First-principles data

According to r2SCAN+rVV10, a (010) slab of AgCdBeAlS4 (Pc) has an ionization potential of 6.5 eV. According to r²SCAN, a (101) slab of marcasite-type sodium superoxide has an ionization potential of 4.1 eV. According to r2SCAN+rVV10, the (101) surface of ZnTiN2 (P21) has an ionization potential of 5.0 eV. According to r²SCAN, a (001) slab of K2NiF4-type calcium orthogermanate has an ionization potential of 4.7 eV. According to r2SCAN+rVV10, a (110) slab of CuHg2AlTe4 (Pmn21) has an ionization potential of 5.1 eV. According to r2SCAN+rVV10, a (100) slab of Cu3Ga3Al2(NH3)2Se9 (C2) has an ionization potential of 1.7 eV. At the r2SCAN+rVV10 level, a (100) slab of LiBaMgAlSiN4 (P42) shows an ionization potential of 2.3 eV. At the r²SCAN level, a (10-14) slab of MgIn2N2 (R-3m) shows an ionization potential of 4.1 eV. According to r²SCAN, a (102) slab of ordered Ga0.75Al0.25P (I-42m) has an ionization potential of 5.7 eV. At the r²SCAN level, a (0001) slab of LiScTe2 (R-3m) shows an ionization potential of 3.9 eV. At the r²SCAN level, the (102) surface of LaCuOSe (P4/nmm) shows an ionization potential of 3.6 eV. At the r2SCAN+rVV10 level, the (001) surface of scheelite-type CaMoO4 (I41/a) shows an ionization potential of 7.7 eV.